diamond cubic Si in Fd-3m, Ge on Si's site next to interstitial N, net spin 0 μB at charge +1 and 1 μB at charge 0
functional: DD-r2SCAN
(0/+) charge transition level above the VBM: 0.44 eV
donor ionization energy (0/+): 0.71 eV

cubic La2O3 in Ia-3, interstitial Pd
functional: HSE06
remark: a lower state may be missing; less sure for a partly filled d or f shell; r2SCAN misplaces the host's 4f levels; a charge may not be stable; the host's gap may be too narrow; this method missed its lab check
(+/2+) charge transition level above the VBM: 2.08 eV
(+/2+) charge transition level below the CBM: 2.86 eV
(0/+) charge transition level above the VBM: 2.10 eV
donor ionization energy (0/+): 2.85 eV

ferroelectric LiTaO3, iron atom occupying a lithium lattice site
functional: HSE06
remark: less sure for a partly filled d or f shell; the host's gap is unsure; this method missed its lab check
(2+/4+) charge transition level above the VBM: 0.82 eV
(2+/4+) charge transition level below the CBM: 4.61 eV
(+/2+) charge transition level above the VBM: 3.11 eV
(+/2+) charge transition level below the CBM: 2.31 eV
(0/+) charge transition level above the VBM: 5.09 eV
donor ionization energy (0/+): 0.34 eV

tetragonal InAlP2 in P-4m2, interstitial ruthenium atom
functional: r2SCAN with HSE06 band edges
remark: a lower state may be missing; less sure for a partly filled d or f shell; a charge may not be stable
acceptor ionization energy (-/0): 1.80 eV
(-/0) charge transition level below the CBM: 0.47 eV
(2-/-) charge transition level above the VBM: 1.98 eV
(2-/-) charge transition level below the CBM: 0.28 eV

Co_Mo with an adjacent Te vacancy in freestanding single-layer 2H-MoTe2
functional: rev-vdW-DF2
remark: such values missed their lab check
(2-/-) charge transition level above the VBM: 1.29 eV
(2-/-) charge transition level below the CBM: -0.18 eV
(-1/-2) charge transition level relative to the vacuum level: -3.79 eV

α-quartz GeO2, interstitial silver atom
functional: G0W0@r2SCAN + r2SCAN relaxation energies
remark: a lower state may be missing; less sure for a partly filled d or f shell; an unsure finite-size correction; the host's gap may be too narrow; not converged with the cell's size; not checked against measurements
(+/2+) charge transition level above the VBM: 1.31 eV

AlN, nitrogen monovacancy next to a zinc atom occupying an aluminum lattice site, spin state with total moment 0 μB for defect charge 0 and 1 μB for defect charge -1
functional: DD-r2SCAN
acceptor ionization energy (-/0): 5.38 eV
(-/0) charge transition level below the CBM: 1.27 eV

Ga3AlP4 in P-43m, Ti on Al's site, an ordered alloy
functional: HSE06
remark: less sure for a partly filled d or f shell; this method missed its lab check
(0/+) charge transition level above the VBM: 0.71 eV
donor ionization energy (0/+): 1.57 eV
acceptor ionization energy (-/0): 1.66 eV
(-/0) charge transition level below the CBM: 0.63 eV

wurtzite CdSe in P63mc, Nb on Cd's site
functional: HSE06
remark: spin-orbit coupling matters here, and is left out; less sure for a partly filled d or f shell
(+/2+) charge transition level above the VBM: 0.60 eV
(+/2+) charge transition level below the CBM: 0.99 eV

B1 PbSe, interstitial phosphorus atom
functional: G0W0@r2SCAN + r2SCAN+rVV10 relaxation energies
remark: a lower state may be missing; spin-orbit coupling matters here, and is left out; not converged with the cell's size; not checked against measurements
acceptor ionization energy (-/0): 0.36 eV

HfZrO4 in Pc, F on O's site next to interstitial H, on the O site with 1 Hf + 2 Zr neighbours at a mean 2.11 Å, net spin 1 μB at charge +1 and 0 μB at charge 0, in a metastable form at charge +1
functional: DD-r2SCAN
remark: one charge is never the lowest (negative U)
(0/+) charge transition level above the VBM: 2.33 eV
donor ionization energy (0/+): 4.01 eV

ZrSiO4 in I41/amd, Ca on Zr's site
functional: HSE06
remark: the host's gap may be too narrow
(2-/0) charge transition level above the VBM: 0.97 eV
(2-/0) charge transition level below the CBM: 5.49 eV

c-In2O3, oxygen self-interstitial next to an interstitial hydrogen atom, spin state with total moment 1 μB for defect charge 0 and 0 μB for defect charge -1
functional: r2SCAN
remark: one charge is never the lowest (negative U); this method missed its lab check
acceptor ionization energy (-/0): 0.97 eV
(-/0) charge transition level below the CBM: 0.70 eV

CuAu-I ordered InGaAs2 in P-4m2, Sb on Ga's site, net spin 0 μB at charge +2 and 1 μB at charge +1
functional: r2SCAN
remark: this method missed its lab check
(+/2+) charge transition level above the VBM: 0.25 eV
(+/2+) charge transition level below the CBM: 0.05 eV

Ni interstitial in hydrogenated amorphous silicon (a-Si:H, 10 at.% H), mean of per-cell minimum-energy sites
functional: r2SCAN
remark: not checked against measurements; a learned potential made the glass
acceptor ionization energy (-/0): 1.11 eV

alpha-Ga2O3, interstitial argon atom
functional: DD-RSH-CAM
remark: the carriers may be the host's own; a lower state may be missing; the host's gap may be too wide; this method missed its lab check
(0/2+) charge transition level above the VBM: 3.62 eV
(0/2+) charge transition level below the CBM: 2.27 eV

zinc-blende CdS in F-43m, Gd on Cd's site
functional: DD-RSH-CAM + a hydrogenic model with r2SCAN's band mass
remark: this method missed its lab check; 4f levels left out
(0/+) charge transition level above the VBM: 2.65 eV
donor ionization energy (0/+): 0.03 eV

isolated Ir atom dissolved in sp²-bonded a-BN, mean of per-cell minimum-energy sites
functional: r2SCAN+rVV10 on r2SCAN geometries
remark: not checked against measurements; the glass is a bond-switching model; the guest binds to a flaw of the glass in some cells
(0/+) charge transition level above the VBM: 0.60 eV
acceptor ionization energy (-/0): 1.20 eV

cubic InAl3P4 in P-43m, carbon atom occupying an aluminum lattice site, ordered phase of the alloy
functional: HSE06
remark: a charge may not be stable; the host's gap may be too narrow; this method missed its lab check
(0/+) charge transition level above the VBM: 1.60 eV
donor ionization energy (0/+): 0.80 eV
acceptor ionization energy (-/0): 1.77 eV
(-/0) charge transition level below the CBM: 0.63 eV

monoclinic HfO2, niobium atom occupying a hafnium lattice site next to a barium atom occupying a hafnium lattice site, most stable geometry for each charge state
functional: HSE06
remark: the pair may not be bound; not checked against measurements
(3-/2-) charge transition level above the VBM: 5.06 eV
dε(-2/-3)/dP, referenced to the VBM: 27 meV/GPa
linear pressure coefficient of E_CBM − ε(-2/-3): -27 meV/GPa

polar orthorhombic ZrO2, zinc atom occupying a zirconium lattice site
functional: G0W0@r2SCAN + r2SCAN relaxation energies
remark: the host's gap may be too narrow; the carriers probably lie mostly on the host's atoms; not converged with the cell's size; not checked against measurements
(2-/0) charge transition level above the VBM: 1.24 eV

interstitial Ta in a-SiCN:H with 39 at.% H, mean of per-cell minimum-energy sites
functional: r2SCAN
remark: not checked against measurements; the glass is a bond-switching model
(+/2+) charge transition level above the VBM: 0.11 eV
(0/+) charge transition level above the VBM: 1.96 eV

zircon-type HfSiO4, manganese atom occupying a hafnium lattice site, spin state with total moment 4 μB for defect charge -1 and 5 μB for defect charge -2
functional: HSE06
(2-/-) charge transition level above the VBM: 2.95 eV
(2-/-) charge transition level below the CBM: 4.29 eV

YAG (Y3Al5O12) in Ia-3d, interstitial Ta
functional: HSE06
remark: a lower state may be missing; spin-orbit coupling matters here, and is left out; less sure for a partly filled d or f shell; the host's gap may be too narrow; this method missed its lab check
(0/+) charge transition level above the VBM: 5.54 eV
donor ionization energy (0/+): 0.75 eV
acceptor ionization energy (-/0): 6.06 eV
(-/0) charge transition level below the CBM: 0.23 eV

4H-SiC, interstitial hydrogen atom next to a vanadium atom occupying a silicon lattice site, k configuration on the Si sublattice, M(q = +2) = 0 μ_B, M(q = +1) = 1 μ_B
functional: DD-r2SCAN
(+/2+) charge transition level above the VBM: 0.78 eV
(+/2+) charge transition level below the CBM: 2.73 eV

cubic Y2O3, calcium atom occupying an yttrium lattice site, yttrium site having 6 oxygen neighbours, mean distance 2.28 Å, excess of spin-up over spin-down worth 2 μB at charge +1 and 1 μB at charge 0
functional: HSE06
remark: the same atoms are lower as another defect; the host itself traps this carrier about as well
(0/+) charge transition level above the VBM: 0.38 eV
donor ionization energy (0/+): 5.28 eV

rhombohedral ZnInGaO4 in R3m, potassium atom occupying a gallium lattice site
functional: HSE06
remark: the host's gap may be too narrow
acceptor ionization energy (-/0): 0.61 eV
(-/0) charge transition level below the CBM: 2.44 eV

Nb on W's site beside C on Se's site in free-standing monolayer 2H-WSe2
functional: HSE06
remark: such values missed their lab check
(0/+) charge transition level above the VBM: -0.07 eV
donor ionization energy (0/+): 2.15 eV
(+1/0) charge transition level relative to the vacuum level: -5.55 eV
acceptor ionization energy (-/0): 0.71 eV
(-/0) charge transition level below the CBM: 1.37 eV
(0/-1) charge transition level relative to the vacuum level: -4.77 eV

wurtzite GaN in P63mc, Fe on Ga's site next to a vacancy of N, net spin 5 μB at charge +3 and 4 μB at charge +2, in a metastable form at charge +2
functional: r2SCAN
remark: one charge would lose its carrier to a band; this method missed its lab check
(2+/3+) charge transition level above the VBM: -0.35 eV
(2+/3+) charge transition level below the CBM: 2.71 eV

ZnO, zinc self-interstitial next to a nitrogen atom occupying an oxygen lattice site, most stable geometry for each charge state
functional: DD-r2SCAN
remark: not checked against measurements
(+/2+) charge transition level above the VBM: 0.64 eV
dε(+2/+1)/dP, referenced to the VBM: -21 meV/GPa
linear pressure coefficient of E_CBM − ε(+2/+1): 37 meV/GPa

corundum (Al2O3), sodium atom occupying an aluminum lattice site, net magnetization 2 μB (q = +2), 3 μB (q = +1), metastable geometry for q = +1
functional: HISS
remark: the spin is unsure; this method missed its lab check
(+/2+) charge transition level above the VBM: 1.04 eV
(+/2+) charge transition level below the CBM: 8.41 eV

Mo monovacancy in 4% biaxially tensile-strained freestanding single-layer 2H-MoS2
functional: rev-vdW-DF2
remark: its spin or shape changed in this method; such values missed their lab check
(0/+) charge transition level above the VBM: -0.40 eV
acceptor ionization energy (-/0): 0.49 eV
(-/0) charge transition level below the CBM: 0.41 eV